formula & case & method & remark & energy change on moving the atom from the sixth atomic layer to a fourfold second-layer site, negative if favourable [eV] & segregation energy from the sixth atomic layer to the second atomic layer (a threefold site), negative if favourable [eV] & fourth-layer segregation energy, referenced to the sixth layer, negative if favourable [eV] \\
\hline
clean InAs(001) beta2(2x4) & neutral Zn atom on In's site, 2.96 nm² cell & HSE06-D3(BJ)//r2SCAN+rVV10 & r2SCAN+rVV10 missed its lab check; a carrier lies partly on the slab's underside; its electronic state is in doubt; may include the trapping of the dopant's carrier & 0.04 & -0.37 & -0.27 \\
bare A face of InP(111) reconstructed with 2×2 periodicity & neutral As atom on P's site, 1.80 nm² cell & ωB97M-V//r2SCAN+rVV10 & r2SCAN+rVV10 missed its lab check & -0.10 & -0.20 & -0.04 \\